Simulation summary

At the DFT (PBE) level, the (100) face of rutile-type RuO2 (6.7 Å film) (remark: doubtful: it includes the strain energy of another functional's geometry) shows a surface energy of 1.42 J/m².
At the HSE06 hybrid DFT level, YLaSiGeO7 in P1 shows a theoretical band gap of 6.13 eV.
According to r2SCAN meta-GGA, the (110) face of CdTe (11.5 Å film) (remark: doubtful: it includes the strain energy of another functional's geometry) has a surface energy of 0.27 J/m².
According to PW91, the (11-20) surface of Al2PSb in R3m (4.1 Å film) has an electron affinity of 3.52 eV.
At the MACE-MPA-0 (machine-learned potential) level, YInAl2O6 in R3 shows a volume of 11.3 Å³ per atom.
According to TPSS, Bi substituting for Si (site 4 of 4) in Ti3PdSi4 in Pm (12.5% Bi) has a density of states within about 0.4 eV of the Fermi level of 0.594 states/eV per atom.
At the DFT (PBE) level, Ba3CdO4 in Pm-3m (remark: doubtful: the cell and its end members may not have kept one structure) shows an energy of mixing from BaO and CdO in the Fm-3m structure of 109.8 meV/atom.
According to DFT (PBEsol), a (0001) film of Pb (about 15 Å thick, with Ge for the outermost Pb) has a work function of 4.39 eV.
At the DFT (PBEsol) level, a Sb atom occupying a Sn lattice site (Sb(Sn)) (site 2 of 2) in Ag5CuSn2 in Pm (1 in 8) shows a substitution energy of 0.32 eV.
At the DFT (PBEsol) level, a film with its surfaces parallel to the (100) planes of Pt2NiTe3 (about 8 Å thick (on the ordered crystal's own axes)) shows a lattice constant a of 3.934 Å, a lattice constant b of 7.887 Å, a mean distance to the nearest neighbour of 2.508 Å and a height between the outermost atoms of 6.022 Å.
At the r2SCAN meta-GGA level, the (110) face of CoTe2 in Pa-3 (4.4 Å film) shows a density of states within about 0.2 eV of the Fermi level of 0.723 states/eV per atom.
According to DFT (PBE), a substitutional Li dopant (Li(Fe)) in ferrite (Fe) (3.12% Li) has a lattice constant a of 2.831 Å, a mean distance from the doped site to its 8 nearest neighbours of 2.457 Å and a change in volume per atom of -0.152 %.